DFT results

[r2SCAN+rVV10] BaBS3 in No. 1: electron mass in a direction 13° away from the perpendicular to the b–c plane = 0.69 m_e, electron mass 20° off the ab-plane normal = 2.5 m_e, me* at 20° from b = 2.6 m_e
[DFT (r2SCAN)] Na4H2O in No. 55: me* along c = 0.34 m_e, me* along a = 0.72 m_e, electron effective mass along [010] = 0.75 m_e
[r2SCAN+rVV10] TlPO2F2 in No. 63: me* along c = 0.44 m_e, me* along a = 0.72 m_e, electron effective mass along [010] = 1.0 m_e
[DFT (r2SCAN)] BiScF6 in No. 148: electron mass m* in the basal (ab) plane = 1.1 m_e, me* along c = 1.1 m_e
[DFT (r2SCAN)] GeTa2O6 in No. 9: electron mass 4° off the ab-plane normal = 1.5 m_e, electron effective mass along [010] = 2.5 m_e, effective mass mn* for electrons 4° away from the a axis = 7.2 m_e
[DFT (r2SCAN)] HfZr2N4 in No. 63: me* along a = 0.34 m_e, electron effective mass along [010] = 0.44 m_e, me* along c = 0.57 m_e
[DFT (r2SCAN)] SrB4S7 in Pmn21: me* along a = 0.32 m_e, me* along c = 0.91 m_e, electron effective mass along [010] = 6.6 m_e
[r2SCAN+U+rVV10] Cr3SBr7 in No. 156: electron mass m* in the basal (ab) plane = 1.0 m_e, me* along c = 3.5 m_e